First-principles data

LaPtAlSi2 (I4mm) by LDA (remark: doubtful: it includes the strain energy of another functional's geometry) -> enthalpy of formation -0.86 eV per atom
VSnO2 (R-3m) by CHGNet 0.3.0 (machine-learned potential) (remark: without LO-TO splitting) -> highest-frequency Γ mode without LO–TO splitting 436 1/cm